Calculated properties

We ran PBEsol on r2SCAN geometries on P on O's site at the I1 stacking fault on (0001) in ZnO in P63mc (charge -1) (remark: not checked against measurements) and found that its dopant segregation energy at the site closest to the fault plane, taken from the side of the polar fault with the lower dopant energy, negative values meaning segregation is favored is -0.037 eV.
We ran HSE06 on r2SCAN geometries on an H atom (neighbours Zn at 1.81 Å (which has 4 O); nearest O at 2.17 and 2.25 Å) with the most spin in its sphere at interstitial H (charge 0; as H on metal; nearest metals Zn at 1.8 Å, Zn at 2.3 Å, Zn at 2.4 Å, Ga at 2.7 Å and Ga at 2.8 Å) in amorphous gallium-zinc oxide (1:2 Ga:Zn) (remark: a learned potential made the glass; the structure isn't a minimum in HSE06; this form is never the stable one in HSE06) and found that its ¹H isotropic hyperfine parameter a is 1046 MHz, its principal value of A(¹H) with the smallest magnitude is 1039 MHz, its ¹H HFCC (intermediate-magnitude principal component) is 1048 MHz and its ¹H hyperfine coupling tensor principal component (largest in magnitude) is 1051 MHz.
When Hf(NMe2)4 adsorbed on Ir(111), with a quarter layer of O in fcc hollows (2×2) (coverage 0.98 per nm², intact) is calculated with rev-vdW-DF2, the shortest Hf-Ir bond length between adsorbate and surface is 2.81 Å.
When a nearest-neighbor V_Al–B_Al pair in wurtzite AlN in #186 (charge 0, spin 3/2, about C1 symmetry, nucleus: B with 4 N at 1.59 to 1.67 Å, part of the defect, 1.59 Å from the atom with the most spin) is calculated with PBEsol on HSE06 geometries, the isotropic ¹¹B hyperfine coupling constant is -5.95 MHz, the b(¹¹B) (A∥ = a + 2b) is 0.76 MHz, the e²qQ/h for ¹¹B is -0.40 MHz and the net spin within the atom's Voronoi cell is -0.005 electrons.